1. gas-phase reaction CH3NHCHCH2 → CH3NCHCH2 + H: RPBE//PBE0-D3(BJ) (remark: not checked against measurements) reaction enthalpy at 298 K 324.7 kJ/mol
2. tetragonal Mo$_2$N (dimolybdenum nitride) [I4$_1$/amd, tetragonal], Ti hopping between interstitial positions: HSE06 on r2SCAN geometries (remark: not checked against measurements; the host's order may not be its lowest; the perfect host can distort, which makes this less sure; a lower, rearranged form of the interstitial may be missing; a lower path may be missing; a hybrid on so coarse a k-mesh is unreliable in a metal) E$_m$ along [100] 0.49 eV
3. O-precovered Mo(110) (10.7 O per nm²) with adsorbed NH$_2$, 1.12 nm² of surface per periodic cell: rev-vdW-DF2 (remark: the layer has a lower arrangement that the search missed) shortest N–Mo bond length between adsorbate and surface 2.14 Å, d_N–H of the adsorbed species 1.03 Å
4. bare Ru(0001) surface, reaction AlMe3 → C3H8Al* + H* (by C-H scission; AlMe3 = trimethylaluminium) at a full inhibitor layer of acetic acid (bound by AcOH → C2H3O2* + ½ H2; 7.6 per nm²), less one molecule per cell,, surface cell area 1.57 nm², p = 10 Pa: transition-state theory on rev-vdW-DF2//r2SCAN+rVV10 (remark: not checked against measurements; an unconfirmed saddle; the inhibitors move aside, over an unknown barrier; with estimated vibrations) Arrhenius parameter E$_a$ for the rate constant from the adsorbed state at 250 °C 0.45 eV, log10[k(250 °C)/s⁻¹] for the adsorbed precursor state reacting 8.8, log k$_b$ (base 10, backward reaction, s⁻¹) at 250 °C 6.1, base-10 logarithm of the reactive sticking coefficient, 250 °C -4.2
5. a shorted capacitor of wurtzite Al0.67Sc0.33N (0001) on Ti-ended TiN(111) and under Ru(0001), 8 cation planes thick, ordered alloy with zigzag chains of the rarer cation, rock-salt TiN and hcp Ru strained to fit the film, abrupt single-domain model, at the top electrode: LDA on r2SCAN+rVV10 geometries (remark: the same calculation in r2SCAN+rVV10 missed its lab check; the bottom electrode is strained by up to 5.6%; includes any change in the interface's bonding) change in the interfacial barrier E$_C$ − E$_F$ on ferroelectric switching (P away from minus toward the electrode) -0.04 eV
6. amorphous oxide with a metal composition of In:Ga:Zn = 1:3:6, Zn atom (bonded to 4 O; 2.40 Å from the defect) at an O vacancy (charge +2; the missing O was bonded to 1 Ga and 3 Zn; nearest metals Ga at 2.1 Å, Zn at 2.4 Å, Zn at 2.4 Å, Zn at 2.6 Å and Zn at 2.9 Å): DFT (r2SCAN) (remark: not checked against measurements; a learned potential made the glass; includes a lasting rearrangement of the glass; without the cell's charged background, about 0.2 eV higher per unit of positive charge; with the core hole its sign may differ) Zn 1s binding energy shift without final-state effects, relative to the Zn average in the defect-free film 0.03 eV, Zn 1s binding energy shift without final-state effects, relative to the same atom in the absence of the defect -0.10 eV
7. amorphous indium-gallium oxide (1:1 In:Ga), In atom (neighbours O at 2.12, 2.14, 2.22, 2.26, 2.29 and 2.40 Å; nearest metal In at 3.08 Å; 4.91 Å from the defect) at an O vacancy (charge +1; the missing O was bonded to 1 In and 2 Ga; nearest metals Ga at 1.7 Å, Ga at 1.8 Å, In at 2.5 Å, In at 3.5 Å and In at 3.8 Å): LAK on r2SCAN geometries (remark: a learned potential made the glass; this form is never the stable one in HSE06) s-like net spin within the atom's PAW radius 0.005 electrons, p-electron spin moment of the atom within its PAW sphere 0.002 electrons, net spin of d character in the atom's projector augmented-wave sphere 0.000 electrons
8. an extra Cu atom in organosilicate glass (SiCOH) with one methyl group to each Si, charge +1, mean over cells: r2SCAN+rVV10 on r2SCAN geometries (remark: not checked against measurements; the glass is a bond-switching model; a saddle is unconfirmed) migration barrier over 10 Å from the lowest-energy site 0.99 eV